* hydroxylated monoclinic HfO2(-111), with 2.3 terminal OH and 2.3 bridging OH per nm², reacted 2,2,6,6-tetramethyl-3,5-heptanedione (enol) (split into C11H19O2 (on Hf) and H (on O)), coverage 0.57 per nm²: r2SCAN on r2SCAN+rVV10 geometries (remark: other products may be lower) shift of the vacuum level by the adsorbate (relative to the adsorbate-free surface) -0.79 eV
* bare Si(100), with buckled dimers (p(2×2)), adsorbed product of the step MgCp2 → Mg(C5H5)* + C5H5*, coverage 0.85 per nm²: r2SCAN on r2SCAN+rVV10 geometries (remark: the product may have lower forms) shift of the vacuum level by the adsorbate (relative to the adsorbate-free surface) -0.51 eV
* AlN(0001), with three F for every four top Al atoms, intact adsorbed GaMe3, coverage 1.00 per nm²: r2SCAN on r2SCAN+rVV10 geometries (remark: the slab has an unscreened polarization field; at best metastable, as a reacted form is lower; a bond of the surface opens) shift of the vacuum level by the adsorbate (relative to the adsorbate-free surface) 0.13 eV
* α-cristobalite SiO2(101) at a surface fluorine coverage of 4.9 nm⁻², reacted Zr(NMe2)4 (split into C6H18FN3Zr (with F from the slab, on O and Si) and C2H6N (on Si)), 0.61 nm⁻² coverage: r2SCAN on r2SCAN+rVV10 geometries (remark: other products may be lower) shift of the vacuum level by the adsorbate (relative to the adsorbate-free surface) -1.50 eV
* OH-terminated m-ZrO2(001) (7.5 bridging OH nm⁻²), adsorbed product of the step O-H* + SiMe3(NMe2) → O-SiMe3* + HNMe2, 0.93 nm⁻² coverage: r2SCAN on r2SCAN+rVV10 geometries (remark: the product may have lower forms) shift of the vacuum level by the adsorbate (relative to the adsorbate-free surface) -0.15 eV
* β-Si3N4(0001) with 6.0 OH and 6.0 NH per nm², reacted ZrCp(NMe2)3 (turned into C11H24N3Zr (with H from the slab, on O)), coverage 0.67 per nm²: r2SCAN on r2SCAN+rVV10 geometries (remark: the surface is metastable, as it has a lower form; other products may be lower) shift of the vacuum level by the adsorbate (relative to the adsorbate-free surface) -0.65 eV
* clean α-Al2O3(0001) surface, adsorbed product of the step SiH3* → SiH2* + H* (earlier: SiH3(NiPr2) dissociates at its bond to NiPr2), 0.73 nm⁻² coverage: r2SCAN on r2SCAN+rVV10 geometries (remark: the product may have lower forms) shift of the vacuum level by the adsorbate (relative to the adsorbate-free surface) 0.28 eV